{"compound": "PdAuAgBi", "space_group": "R-3m", "system": "at 10 GPa", "method": "PBEsol", "electronic DOS in a window of about ±0.2 eV centered on the Fermi energy [states/eV per atom]": 0.259}
{"compound": "TiVCu3Cd3", "space_group": "P4mm", "method": "PBE", "electronic DOS in a window of about ±0.2 eV centered on the Fermi energy [states/eV per atom]": 0.732, "spin polarisation near the Fermi level [%]": -10.67, "maximum site-projected spin moment [Bohr magnetons]": 0.439}
{"compound": "La2FeScO6", "space_group": "P4/mmm", "system": "at 5 GPa", "method": "AM05", "electronic DOS in a window of about ±0.2 eV centered on the Fermi energy [states/eV per atom]": 0.372, "spin polarisation near the Fermi level [%]": -76.28}
{"compound": "Ag5CuGaSn", "space_group": "Pmm2", "system": "[100] axis strained uniaxially by +1.5%", "method": "PBE", "electronic DOS in a window of about ±0.2 eV centered on the Fermi energy [states/eV per atom]": 0.280, "total energy per atom referenced to zero strain [meV/atom]": 1.032, "uniaxial tensile stress (negative in compression) [GPa]": 1.236}
{"compound": "BaSrCuO3", "space_group": "Imm2", "method": "PBE", "electronic DOS in a window of about ±0.2 eV centered on the Fermi energy [states/eV per atom]": 0.119}
{"compound": "MnP-type NiSi", "space_group": "Pnma", "system": "biaxial ε∥ = -1.6%, (001) plane", "method": "PBEsol", "electronic DOS in a window of about ±0.2 eV centered on the Fermi energy [states/eV per atom]": 0.280, "total energy per atom referenced to zero strain [meV/atom]": 6.089, "average in-plane stress (σxx + σyy)/2 (tensile > 0) [GPa]": -5.011}
{"compound": "HfNbSe2Te2", "space_group": "P3m1", "method": "PBE+D3(BJ)", "electronic DOS in a window of about ±0.2 eV centered on the Fermi energy [states/eV per atom]": 0.674}
{"compound": "Pt2Mo-type VNi2", "space_group": "Immm", "system": "[100] axis strained by +2%, remaining dimensions unchanged", "method": "rev-vdW-DF2", "electronic DOS in a window of about ±0.2 eV centered on the Fermi energy [states/eV per atom]": 0.914, "mean carrier speed at the Fermi energy [10⁵ m/s]": 3.291}
{"compound": "InGaBSb3", "space_group": "P3m1", "method": "PBEsol", "remark": "doubtful", "electronic DOS in a window of about ±0.2 eV centered on the Fermi energy [states/eV per atom]": 0.140}
{"compound": "C15 MgCu2", "system": "at 5 GPa", "method": "PBEsol", "electronic DOS in a window of about ±0.2 eV centered on the Fermi energy [states/eV per atom]": 0.408, "melting point [K]": 1303, "measured": "MgCu2 (Fd-3m) at ambient pressure: melting point = 800 °C (cooling curves)"}
{"compound": "SrZn2Sb2", "space_group": "P-3m1", "method": "PBE", "remark": "doubtful", "electronic DOS in a window of about ±0.2 eV centered on the Fermi energy [states/eV per atom]": 0.041}
{"compound": "AgAlO2", "space_group": "I4mm", "system": "at 8 GPa", "method": "PBE+D2", "electronic DOS in a window of about ±0.2 eV centered on the Fermi energy [states/eV per atom]": 0.215, "mean carrier speed at the Fermi energy [10⁵ m/s]": 3.325}